Simulation summary

r2SCAN predicts that a N_i-B_Ga pair in gallium nitride (GaN) (charge +1, Cs symmetry, local vibrational mode: the 3rd highest of 8) has a ¹¹B→¹⁰B isotope shift of the harmonic frequency for the defect's B atom of 21.4 cm-1.